First-principles data

At the rev-vdW-DF2 level, the band of the bend of CH bonded to two C and Cu (mixed with the C-C stretch of CH bonded to two C and Cu; C-C stretch of CH bonded to two C; the highest in wavenumber of 8 such; 2 modes per cell) at the reacting site after the step RuCp2 → Ru(C5H5)* + C5H5* on bare (111)-oriented Cu (0.9 nm² surface cell) (remark: such values missed their lab check in r2SCAN+rVV10; the product may have lower forms) shows a harmonic freq. (intensity-weighted avg.) of 1380 cm-1.
According to PBEsol ΔSCF on r2SCAN geometries, a W dopant on a Hf site complexed with a La dopant on a Hf site (W_Hf–La_Hf) in ordered Hf0.5Zr0.5O2 (space group Pc, #7) (polar orthorhombic phase, Hf and Zr in alternate (001) planes, charge +1, atom: Zr with 7 O at 2.01 to 2.30 Å, 3.5 Å from the defect) (remark: such values missed their lab check, which had only other elements) has a Zr 3d XPS chemical shift relative to the defect-free host of 0.21 eV.
According to optB88-vdW//rev-vdW-DF2, RuO(chd) adsorbed on Ru(10-15) precovered with 11.8 O per nm² (1.35 nm² cell, chd: 1,3-cyclohexadiene) (remark: the same calculation in rev-vdW-DF2 missed its lab check on clean surfaces; the layer rearranges into a higher form than its reference, and a lower one may exist; an adsorbed state may be short-lived; the search may have missed a lower arrangement of the layer; it binds differently on the clean surface) has an adsorption energy difference from the bare surface (positive if weaker) of 3.00 eV.
At the PBE0-D3(BJ)/SMD//B3LYP-D4 level, aqueous-phase scission of the zirconium–oxygen bond in Zr(OH)3-OZr(OH)3 (a molecular model for ZrO2) by the OH⁻ ion (hydrolytic pathway, 1 M etchant, 6 added explicit waters) (remark: this method missed its lab check; the metal has fewer neighbors than in many solids, so may react far more easily than its film; the metal may hold too few waters; ωB97M-V's barriers on metals are below measured ones; forms with a further bridge, which can be much lower, were left out) shows a Gibbs free energy barrier at 25 °C (largest rise from the reactants or any preceding minimum) of 37.3 kJ/mol and a log₁₀(k_TST/s⁻¹) per bond (25 °C, [etchant] = 1 M) of 6.3.
According to r²SCAN, an As-vacancy defect close to the HfO2-on-GaAs(001) interface (GaAs termination: Ga) (4.7 Å into the GaAs from interface 1, the upper cation-terminated (001) face of GaAs against HfO2, at a site bonded to 4 Ga, Fermi level at the VBM of GaAs, against grey As) (remark: one site in one model; not converged with the cell's size; not checked against measurements) has a formation energy, charge state -1 of 4.11 eV.
At the r2SCAN-D4//ωB97X-D3(BJ) level, the gas-phase dissociative ionization e⁻ + Fe(CO)3(thf) → Fe(CO)2(thf)⁺ + CO + 2 e⁻ (thf: tetrahydrofuran) (remark: not checked against measurements) shows a minimum energy thermochemically required for the reaction at 0 K of 8.11 eV.
According to LAK on r2SCAN geometries, an In atom (bonded to 5 O; 2.62 Å from the defect) at an O vacancy (charge 0; the missing O was bonded to 2 In and 2 Zn; nearest metals In at 1.4 Å, Zn at 1.7 Å, In at 2.6 Å, Zn at 2.7 Å and Zn at 3.0 Å) in amorphous oxide of In and Zn in the atomic ratio 1:1 (remark: such values missed their lab check, which had only other elements; a learned potential made the glass; it may ionize in a larger cell) has a ¹¹⁵In quadrupolar coupling constant C_Q of -158 MHz.
According to HSE, near-interface N vacancy in Al2O3/Al0.25Ga0.75N(0001) (Al0.25Ga0.75N (000-1) N-face against Al2O3, interface 2, 3.5 Å into Al0.25Ga0.75N, site bonded to 4 Ga) (remark: one site in one model; shallow levels aren't counted) has a stable charge state q at EF = EV (Al0.25Ga0.75N) of 3 e and a stable charge state at the CBM of Al0.25Ga0.75N of -1 e.
According to vdW-DF2, BF3 adsorbed on the clean Al(111) surface (non-dissociative adsorption, θ = 0.91 nm⁻²) (remark: the same calculation in r2SCAN+rVV10 missed its lab check) has an adsorption energy, negative when adsorption is favourable of -0.19 eV.
At the PBEsol at r2SCAN's lattice level, an Y dopant on a Zr site complexed with a C dopant on an O site (Y_Zr–C_O) in baddeleyite (ZrO2) (C1-symmetric defect at the 3-fold O site, q = 0) shows a C–O bond length at the defect of 1.426 Å.
According to rev-vdW-DF2, the reaction MoOBr* → MoBr* + O* on Mo/N-terminated β-Mo2N(001) (remark: this method puts whole depositions too far uphill) has a reaction energy E_rxn, non-interacting separate adsorbates of 1.28 eV.
At the RPBE on rescaled r2SCAN geometries level, an additional O atom in a-Pd80Si20 (one simulation cell, highest-energy saddle on the lowest-barrier system-spanning path, near neighbours Pd 2.04, 2.04, 2.08, 2.25 Å, without ZPE) (remark: not checked against measurements; for H in metallic glasses such barriers are mostly above the measured ones; a learned potential made the glass) shows an Ea,perm (per atom, vs. triplet O2 gas) of 1.04 eV and an activation energy for diffusion of 1.43 eV.
According to HSE06 ΔSCF, an As atom (bonded to 1 H at 1.53 Å, 1 Al at 2.47 Å and 2 Ga at 2.47 Å; bonded to the added H; 4.7 Å into the Al0.25Ga0.75As from the interface) at interstitial H (charge +1; 5.6 Å into the Al0.25Ga0.75As from the interface) in a stack of pseudomorphic Al0.25Ga0.75As on GaAs(001) (remark: atoms' shifts narrowly missed their lab check; one small model of the interface; the alloy is an ordered stand-in; includes this model's interface dipole) has an As 3d core-level shift (CLS) from the mean binding energy inside the GaAs in the absence of the defect of 0.93 eV.
At the transition-state theory on HSE06-D3(BJ)//r2SCAN+rVV10 level, the reaction O-H* + O-VO(OiPr)2* → (O)2VO(OiPr)* + iPrOH (later ligand exchange; following O-H* + VO(OiPr)3 → O-VO(OiPr)2* + iPrOH; the grafted V is bonded to one O of the surface) on amorphous SiO2 with 4.1 OH per nm² (1.45 nm² cell) (remark: r2SCAN+rVV10 missed its lab check on barriers; one patch of a glass that a learned potential made; the products lie above the transition state) shows a log10 of the rate coefficient for crossing the barrier, in s⁻¹, at 100 °C of 2.6, a log10 of the rate coefficient for crossing the barrier, in s⁻¹, at 200 °C of 4.6, a log10 of the rate coefficient for crossing the barrier, in s⁻¹, at 300 °C of 5.9 and a log10 of the rate coefficient for crossing the barrier, in s⁻¹, at 400 °C of 6.8.
At the HSE level, Al on Si's site next to Ga on Si's site in diamond cubic Si (space group Fd-3m) (net spin 1 μB at charge -1 and 0 μB at charge -2) (remark: the pair isn't bound at some charges) shows a charge-state transition level (−/2−) referenced to the VBM of 0.96 eV and a charge-state transition level (−/2−) under the CBM of 0.18 eV.
According to HSE, a monovacancy complexed with substitutional Mg (Va_C–Mg_C) in cubic C (space group Fd-3m, #227) (charge -3, spin 1/2, about Ci symmetry, nucleus: C with 4 C at 1.53 to 1.55 Å, 4.45 Å from the atom with the most spin, mean of 2 alike) has a ¹³C hyperfine tensor eigenvalue with the smallest absolute value of 7.54 MHz, a ¹³C hyperfine principal value A2 (intermediate in magnitude) of 7.57 MHz, a largest-magnitude principal value of the ¹³C hyperfine tensor of 11.8 MHz and a core-polarization correction to the ¹³C Fermi-contact hyperfine coupling of -1.30 MHz.